Calculated properties

r2SCAN+rVV10 predicts that the etch step (*O)2ZrF2 + HF(g) + H2O(g) → (*O)ZrF3···*OH + H2O(g) (HF adding across the Zr-O back bond, with H2O as the proton's relay; once the site has reacted with 1 HF; Zr in place of the reacting Si atom; the site also has a dative bond to *OH) on low-cristobalite SiO2(101) carrying 4.9 single silanol (≡Si–OH) sites per nm² (1.63 nm² supercell) has a HOMO level of the slab before the etch step (E_vac = 0) of -8.29 eV, a slab LUMO energy vs. vacuum before the reaction step of -2.11 eV and an out-of-plane dipole change per cell at the transition state (relative to the surface before reaction, positive outwards) of 0.13 e Å.

r2SCAN+rVV10 predicts that the etch step (*N)SnF3 + HF(g) → *NH + SnF4(g) (HF breaking the last Sn-N back bond; once the site has reacted with 2 HF; Sn in place of the reacting Si atom; the site also has a dative bond to *NH; the site also has a dative bond to *NH2) on (0001) face of beta-Si3N4 carrying 6.0 NH2 and 6.0 NH groups per square nanometer (1.50 nm² supercell) has a HOMO level of the slab before the etch step (E_vac = 0) of -5.31 eV, a slab LUMO energy vs. vacuum before the reaction step of -1.22 eV, a highest occupied energy level of the slab relative to vacuum after the reaction step and removal of any gaseous product of -4.52 eV and a lowest unoccupied orbital energy ε_LUMO of the slab relative to E_vac (post-step, any volatile product removed) of -0.64 eV.

r2SCAN+rVV10 gives a MoS2 nanosheet one layer thick, carrying 2.9 F adatoms per square nanometre (surface unit cell of 1.40 nm²) (remark: a rebuilt layer, which a real surface needn't reach; its electronic state is in doubt) a vacuum-referenced valence-band maximum (VBM) of the slab of -5.95 eV and a CBM of the slab vs. vacuum of -5.60 eV.

r2SCAN+rVV10 gives the etch step (*Ge)3GeF + HF(g) + H2O(g) → (*Ge)2GeF2 + *GeH + H2O(g) (HF breaking the Ge-Ge back bond, with H2O as the proton's relay) on (111)-oriented germanium in which every top surface atom carries one H atom (1.25 nm² supercell) (remark: its k-points omit Γ, so the gap may be too wide) a HOMO level of the slab before the etch step (E_vac = 0) of -4.99 eV, a slab LUMO energy vs. vacuum before the reaction step of -3.50 eV and a highest occupied energy level of the slab relative to vacuum after the reaction step and removal of any gaseous product of -5.20 eV.

HSE06//r2SCAN+rVV10 gives aminated monoclinic HfO2(001), with 3.8 bridging NH2 and 3.8 bridging OH per nm², after replacing 3.8 NH2 per nm² by F (surface unit cell of 1.05 nm²) (remark: the starting surface has a lower form) a vacuum-referenced valence-band maximum (VBM) of the slab of -7.95 eV and a CBM of the slab vs. vacuum of -2.68 eV.

r2SCAN+rVV10 predicts that the etch step (*Si)3SiF + MeOH(g) → (*Si)3Si(OCH3) + HF(g) (MeOH replacing F) on Si(111), with one F on each top Si atom (1.15 nm² cell) (remark: its k-points omit Γ, so the gap may be too wide) has a HOMO level of the slab before the etch step (E_vac = 0) of -6.83 eV, a slab LUMO energy vs. vacuum before the reaction step of -5.54 eV and a highest occupied energy level of the slab relative to vacuum after the reaction step and removal of any gaseous product of -6.31 eV.

r2SCAN+rVV10 predicts that a full inhibitor layer of acetylacetone (enol) (bound by Hacac + OH* → C5H7O2* + H2O) on amorphous Al2O3 with 7.2 OH per nm² (1.11 nm² cell, 3.6 molecules per nm²) (remark: one patch of a glass that a learned potential made; the slab has a lower form) has a slab E_HOMO (vacuum level = 0) of -4.69 eV and a LUMO energy of the slab relative to the vacuum level of -1.85 eV.

r2SCAN+rVV10 gives δ-ZnCl2(100) (1.82 nm² cell) a vacuum-referenced valence-band maximum (VBM) of the slab of -7.20 eV and a CBM of the slab vs. vacuum of -3.38 eV.

r2SCAN+rVV10 gives the etch step HBr(g) → Br (on 3 In) + H (on 1 O) (HBr splitting its H-Br bond, starting over In and O) on bixbyite In2O3(111) after fluorination to 3.4 bridging F atoms per nm² (1.78 nm² supercell) a HOMO level of the slab before the etch step (E_vac = 0) of -7.26 eV, a slab LUMO energy vs. vacuum before the reaction step of -5.52 eV and a Δμz per cell (surface with adsorbed products − initial surface, z pointing out of the surface) of 0.03 e Å.

r2SCAN+rVV10 predicts that hydroxyl-terminated anatase TiO2(001) (4.7 μ1-OH nm⁻²) after HF adsorption at 3.1 nm⁻² (surface unit cell of 1.28 nm²) has a vacuum-referenced valence-band maximum (VBM) of the slab of -7.68 eV and a CBM of the slab vs. vacuum of -5.02 eV.

r2SCAN+rVV10 gives the etch step (*NH)2(*O)SiF + HF(g) + HF(g) → (*NH)(*O)SiF2 + *NH2 + HF(g) (HF breaking the Si-N back bond, with a second HF as the proton's relay) on non-crystalline Si2N2O with functional groups at areal densities of 1.7 nm⁻² (NH2), 3.4 nm⁻² (OH) and 3.4 nm⁻² (NH) (on the Si atom starting with Si–F (1.59 Å), Si–O (1.64 Å) and Si–N (1.69, 1.71 Å) bonds, rupture of the 1.71 Å bond, 1.18 nm² per cell) (remark: one patch of a glass that a learned potential made; one site of one small amorphous model; the surface is metastable, as it has a lower form) a HOMO level of the slab before the etch step (E_vac = 0) of -5.53 eV and a slab LUMO energy vs. vacuum before the reaction step of -1.09 eV.

r2SCAN+rVV10 gives the reaction GaH(g) → GaH* (adsorption of a growth species) on clean (11-20)-oriented GaN surface (1.14 nm² surface cell) (remark: its k-points omit Γ, so the gap may be too wide) a highest occupied level of the slab (before adsorption, relative to vacuum) of -6.21 eV, a lowest unoccupied level of the slab (before adsorption, relative to vacuum) of -3.12 eV, a highest occupied level of the slab (with the molecule adsorbed, relative to vacuum) of -5.67 eV and a lowest unoccupied level of the slab (with the molecule adsorbed, relative to vacuum) of -3.31 eV.

r2SCAN+rVV10 predicts that the etch step *Al + *NH2 + HF(g) → *Al-F + NH3(g) (HF turning NH2 into NH3) on (NH2 + H)/AlN(10-10) (1 NH2 per top Al site, 1 H per top N site) (0.93 nm² supercell) has a HOMO level of the slab before the etch step (E_vac = 0) of -5.28 eV, a slab LUMO energy vs. vacuum before the reaction step of -1.13 eV, a highest occupied energy level of the slab relative to vacuum after the reaction step and removal of any gaseous product of -5.56 eV and a lowest unoccupied orbital energy ε_LUMO of the slab relative to E_vac (post-step, any volatile product removed) of -1.38 eV.

r2SCAN+rVV10 gives a neutral Al atom on Si's site in H-covered Si(110) (1.25 nm² cell) (remark: its k-points omit Γ, so the gap may be too wide) a highest occupied level of the slab (with Al in the top atomic layer, without that site's H, relative to vacuum) of -4.94 eV and a lowest unoccupied level of the slab (with Al in the top atomic layer, without that site's H, relative to vacuum) of -3.49 eV.

r2SCAN+rVV10 gives the etch step (*Si)2Si(OH)2 + H2O(g) → (*Si)Si(OH)3 + *SiH (H2O breaking the Si-Si back bond; once the site has reacted with 1 H2O) on H-terminated Si0.5Ge0.5(100)-(2×1) with one H per dimer atom (central Si, starting bonds to O/O/Si/Si = 1.64/1.65/2.36/2.36 Å, dissociation of the 2.36 Å bond, 1.22 nm² per cell) (remark: its k-points omit Γ, so the gap may be too wide; one random arrangement of the alloy) a HOMO level of the slab before the etch step (E_vac = 0) of -4.97 eV and a slab LUMO energy vs. vacuum before the reaction step of -3.26 eV.